Calculated properties

Within LDA, a palladium dopant on an aluminum site in cubic MnAl (Pm-3m) (1 in 16) is found to have an average DOS within approximately ±0.4 eV of the Fermi level of 1.206 states/eV per atom, a spin polarization near the Fermi level of -56.01 %, a M_tot per cell of 33.11 Bohr magnetons and a maximum site-projected spin moment of 2.108 Bohr magnetons.
A neutral missing boron atom in monoclinic Al3B2As5 (Cm) (30-atom cell) was studied in r²SCAN, where its mean radial displacement of the defect's first coordination shell (positive outward) equals 0.026 angstrom and its maximum change in position of a host atom equals 0.252 angstrom.
Within r²SCAN, Cd substituting for Ta in TaMoN (P4/nmm) (1 in 8) is found to have a lattice parameter a of 3.106 angstrom, a lattice parameter c of 7.777 angstrom, an average distance from the dopant site to its 5 nearest neighbors of 2.405 angstrom and a per-atom volume change ΔV/V_0 of 1.423 %.
A gallium dopant on a gold site (11-fold site) in trigonal CoAu2In2 (P3m1) (1 in 12) was studied in HSE06 (remark: doubtful), where its spin polarization near the Fermi level equals -18.17 % and its M_tot per cell equals 11.25 Bohr magnetons.
Pd substituting for Si in Mn3Si (Fm-3m) (1 in 8) was studied in PBEsol (remark: doubtful: the cells may differ in a second way, such as a distortion that only some of them made, so their differences needn't come from the stated change), where its substitutional energy equals 3.00 eV.
A (110)-oriented surface of tetragonal Ta4Nb5Rh (P4/mmm) (9.2 Å film) was studied in PBEsol, where its surface formation energy equals 2.49 J/m².
orthorhombic Pd3Te2 (Cmcm) was studied in PBEsol, where its ΔH_f equals -0.35 eV/atom.
A (110)-oriented surface of cubic MgScZnIn (F-43m) (16.8 Å film) was studied in PBEsol, where its electron work function equals 4.17 eV.
Within r²SCAN, a ruthenium dopant on an iron site in tetragonal FeGa3 (P42/mnm) (1 in 8) is found to have a substitutional energy of -1.16 eV.
Hf substituting for Cr in TiCr2 (Fd-3m) (1 in 16) was studied in r²SCAN, where its substitutional energy equals 1.49 eV.
tetragonal Rb2TcCl2Br4 (I4/mmm) was studied in SevenNet-l3i5 (machine-learned potential) (remark: without LO-TO splitting), where its highest Γ-point phonon frequency equals 328 cm-1.
Fe substituting for Pt in 1T-PtSe2 (P-3m1) (1 in 9) was studied in r2SCAN+rVV10, where its lattice parameter a equals 3.727 angstrom, its lattice parameter c equals 5.165 angstrom, its average distance from the dopant site to its 6 nearest neighbors equals 2.429 angstrom and its per-atom volume change ΔV/V_0 equals -3.242 %.
Within HSE06, a (010)-oriented surface of orthorhombic SnZrS3 (Pnma) (5.5 Å film) is found to have an E_vac − E_CBM of 3.91 eV.
Within HSE06, tetragonal Nb2CoIrPb2 (P-4m2) is found to have a K_0 of 170 GPa.
AgInS2 (Pna21) was studied in WC (remark: doubtful: it includes the strain energy of another functional's geometry), where its ΔH_f equals -0.44 eV/atom.
Within r²SCAN, a phosphorus dopant on a tin site in stannite Cu2ZnSnSe4 (1 in 4) is found to have a substitutional energy of 1.91 eV.